DFT results

gas-phase reaction LaCp2(OSiMe3) → LaCp2 + OSiMe3 | PBE0-D3(BJ) | r(La-O), leaving ligand, reactant geometry 2.158 Å | sum of Wiberg-Mayer bond orders to the leaving ligand 0.97 | relaxed bond force constant k_relaxed for the bond that dissociates 217 N/m | sum of Bader atomic charges over the leaving ligand in the reactant -0.73 e | electronic bond dissociation energy without fragment relaxation 542 kJ mol⁻¹
gas-phase reaction LaCp3(OH2) → LaCp3 + H2O | PBE0-D3(BJ) | r(La-O), leaving ligand, reactant geometry 2.655 Å | sum of Wiberg-Mayer bond orders to the leaving ligand 0.26 | relaxed bond force constant k_relaxed for the bond that dissociates 45 N/m | sum of Bader atomic charges over the leaving ligand in the reactant 0.01 e | electronic bond dissociation energy without fragment relaxation 62 kJ mol⁻¹